Computed values

[r²SCAN] Ir3Co5Ni2 [P3m1, #156] (remark: doubtful: it includes the strain energy of another functional's geometry): energy of formation = 0.08 eV/atom
[HSE] La2Cr2C3 [C2/m, #12], neutral interstitial N (N_i), 28-atom cell, from the pure elements (remark: doubtful: it includes the strain energy of another functional's geometry): defect formation energy = -0.53 eV
[GGA-PBEsol] Be2Cu4Sn2PS7 [Imm2, #44], close pair (remark: doubtful): interaction energy of the pair (negative for attraction) = 0.112 eV
[AM05] Ta2Ni3Zn [P63/mmc], (10-10) surface, 4.2 Å film: theoretical band gap = 0.00 eV
[SevenNet-l3i5 (machine-learned potential)] La2YLuO4Te2 [Amm2]: bulk modulus = 63 GPa
[optB88-vdW] Hf8C4N [R-3m, #166]: density of states within about 0.4 eV of the Fermi level = 0.363 states/eV per atom
[SevenNet-0 (machine-learned potential)] Cu3AgBi2O6 [P2_1/c, #14]: energy of formation = -0.76 eV/atom
[OFR2] CoGa2Al6 (10-10) surface [P-62m, #189], 11.8 Å film: density of states within about 0.2 eV of the Fermi level = 0.406 states/eV per atom
[optB88-vdW] Fe5Ir (101) surface [P4/mmm, #123], 8.0 Å film: work function = 3.92 eV
[EAM (force field)] Ti5CuAl4 [P4/mmm] (remark: without LO-TO splitting): top optical phonon = 288 cm-1
[HSE] Au5Ag6Sn (001) surface [Immm, #71], 18.4 Å film (remark: doubtful): density of states within about 0.2 eV of the Fermi level = 0.263 states/eV per atom
[HISS] ordered Hg0.4Zn0.6Se0.2Te0.8 (11-20) surface [R3m, #160], 8.7 Å film: ionization energy = 5.93 eV